Crystal	Space group	Case	Method	Remark	Result	expt.
Bi$_2$S$_3$ (bismuth(III) sulfide)	R$\bar{3}$m, #166	+1.5% biaxial strain in the (0001) plane, other dimensions held	r2SCAN+D3(BJ)	without LO-TO splitting	highest optical phonon frequency at Γ 259 cm⁻¹	-
hexagonal boron nitride	-	-	LDA (VWN)	-	computed band gap E$_g$ 3.36 eV	band gap 6.0 eV (hexagonal, direct)
BaCaNb$_2$O$_6$	P4/mmm, #123	-4.5% biaxial strain in the (001) plane	revPBE	-	strain-induced change in total energy 70.61 meV per atom; average in-plane stress (σ$_{xx}$ + σ$_{yy}$)/2 (tensile > 0) -20.94 GPa	-
PbCdS$_2$	P3m1, #156	-	PBE0	-	computed band gap E$_g$ 2.48 eV	-